Calculated properties

r2SCAN meta-GGA predicts that Al replacing Si near the interface of SiO<sub>2</sub> on the polar Al<sub>0.25</sub>Ga<sub>0.75</sub>N surfaces (interface 2, Al<sub>0.25</sub>Ga<sub>0.75</sub>N (000-1) (N face)/amorphous SiO<sub>2</sub>, d = 1.9 Å into the SiO<sub>2</sub>, site bonded to 1 N + 3 O atoms) (remark: one site in one model; shallow levels aren't counted; includes a wider rearrangement of the stack) has a lowest-energy charge state with the Fermi level at the Al<sub>0.25</sub>Ga<sub>0.75</sub>N valence band edge of 1 e and a most stable defect charge when the Fermi energy is at the bottom of the Al<sub>0.25</sub>Ga<sub>0.75</sub>N conduction band of -1 e. HSE06 hybrid DFT gives V_N near the Al<sub>2</sub>O<sub>3</sub>/Al<sub>0.25</sub>Ga<sub>0.75</sub>N(0001) interface (in Al<sub>0.25</sub>Ga<sub>0.75</sub>N, 3.5 Å from interface 2 (Al<sub>0.25</sub>Ga<sub>0.75</sub>N (000-1), N face, against Al<sub>2</sub>O<sub>3</sub>), 4 Ga neighbours) (remark: one site in one model; shallow levels aren't counted) a lowest-energy charge state with the Fermi level at the Al<sub>0.25</sub>Ga<sub>0.75</sub>N valence band edge of 3 e and a most stable defect charge when the Fermi energy is at the bottom of the Al<sub>0.25</sub>Ga<sub>0.75</sub>N conduction band of -1 e.